With HSE06, we obtain for KO3Ru in P2_1/c, monoclinic (+0.5% biaxial strain parallel to (001)) a magnetic moment of 0.2 μB per atom.
Calculations on BiCa4N2SbZn2 in P4/mmm, tetragonal (+1.5% shear, axes [001] and [110]) with TM yield a calculated band gap of 0.0 eV.
With MACE-MPA-0+D3(BJ) (machine-learned potential), we obtain for Ca3LaNP2 in Immm, orthorhombic a shear modulus (Hill average) of 37.04 GPa, a Young's modulus (Hill average) of 93.06 GPa, a Poisson's ratio (Hill average) of 0.256, a longitudinal speed of sound in a polycrystal of 5.742 km/s, a transverse speed of sound in a polycrystal of 3.288 km/s and an elastic Debye temperature of 381.3 K.
With SCAN+rVV10, we obtain for Ag4In3Sb in Cmmm, orthorhombic (remark: doubtful: it includes the strain energy of another functional's geometry) a formation energy of 0.1 eV per atom.